Simulation summary

Task: estimate the r2SCAN with spin–orbit coupling result for Na3NpO4(OH)2 (space group Fdd2) (remark: The undoped crystal's own electrons and holes change the coefficient by 10 μV/K or more up to 10¹⁸ per cm³ at 900 K, and the second set's often at heavier doping and lower temperature too. Those values hang on the gap, and on giving electrons and holes the same relaxation time. r2SCAN usually makes a gap too narrow. HSE06 gives these bands a gap of 3.14 eV; The holes are so heavy that they may hop rather than move in bands, which the calculation assumes).
Answer: intrinsic carrier density at 900 K 8.8e+17 cm^-3

Q: What does r2SCAN meta-GGA give for tetragonal LaIn(AsO4)2 (space group I-4) (remark: signs depend on the cell's orientation)?
A: The electronic part of the linear electro-optic coefficient r63 is 0.05 pm/V, the electronic part of the linear electro-optic coefficient r13 is 0.09 pm/V, the electronic part of the linear electro-optic coefficient r41 is 0.05 pm/V and the electronic part of the linear electro-optic coefficient r51 is 0.09 pm/V.